{"formula": "Nb2Ru", "sg": "I4/mcm, tetragonal", "xc": "DFT-HSE06", "B0 [GPa]": 213}
{"formula": "Ca3ZnO4", "sg": "Pm, monoclinic", "xc": "DFT-HSE06", "calculated direct gap Eg,dir [eV]": 3.747}
{"formula": "Li2MgZnAs2", "sg": "P-4m2, tetragonal", "xc": "DFT-HSE06", "calculated energy gap [eV]": 1.81}
{"formula": "InAl2N3", "sg": "Imm2, orthorhombic", "case": "+1% biaxial strain in the (010) plane", "xc": "PET-MAD-S 1.6 (machine-learned potential)", "average volume per atom [Å^3/atom]": 12.1}
{"formula": "MgNbVO2F8", "sg": "Cm", "xc": "r2SCAN+D3(BJ)", "average volume per atom [Å^3/atom]": 14.7}
{"formula": "Sc4SbGaN2", "sg": "P-6m2, hexagonal", "xc": "DFT-PBEsol", "ΔHf [eV per atom]": -1.36}
{"formula": "AlSb", "sg": "F-43m", "case": "+1.5% biaxial strain in the (110) plane, other dimensions held", "xc": "DFT-r2SCAN", "lowest optical phonon frequency at Γ (imaginary shown as negative) [cm⁻¹]": 301.2, "average ε∞": 10.43, "zero-frequency electronic refractive index (directional average)": 3.229, "experimental value": "unstrained AlSb (F-43m): refractive index = 3.2 (298 K); unstrained AlSb (cubic, F-43m): electronic permittivity = 10.24"}
{"formula": "Fr2K2OBr2", "sg": "I4/mmm, tetragonal", "xc": "DFT-PBEsol", "remark": "doubtful", "static dielectric constant κ": 8.0}